[harmonic transition-state theory on optB88-vdW//rev-vdW-DF2] CHC(O)CHC* dissociation into CCHCO* and CH* on Mo(110) (remark: the same calculation in rev-vdW-DF2 missed its lab check on barriers): log10 k_f(200 °C) in s⁻¹ = 6.6, log10 k_f(300 °C) in s⁻¹ = 7.8, log10 k_f(400 °C) in s⁻¹ = 8.7, log10 of the reverse rate coefficient in s⁻¹ per surface site at 300 °C, for unit coverages of the reacting species = 1.8
[harmonic transition-state theory on RPBE//rev-vdW-DF2] HCl* → Cl* + H* on N-precovered Rh(111) (6.0 N/nm²), 1.01 nm² of surface per periodic cell (remark: the layer has a lower arrangement that the search missed; the layer rearranges into a lower form than its reference): log10 k_f(200 °C) in s⁻¹ = 13.0, log10 k_f(300 °C) in s⁻¹ = 13.1, log10 k_f(400 °C) in s⁻¹ = 13.1
[harmonic transition-state theory on r2SCAN+rVV10//rev-vdW-DF2] RuOF2* dissociation to RuF2* + O* at the (0001) surface of ruthenium (remark: the same calculation in rev-vdW-DF2 missed its lab check on barriers; may be bound too weakly, as this method favours another spin; further bonds break past the saddle): log10 k_f(200 °C) in s⁻¹ = 9.4, log10 k_f(300 °C) in s⁻¹ = 10.1, log10 k_f(400 °C) in s⁻¹ = 10.5, log10 of the reverse rate coefficient in s⁻¹ per surface site at 300 °C, for unit coverages of the reacting species = 4.2, log10 of the reactive sticking probability at 300 °C = 0.0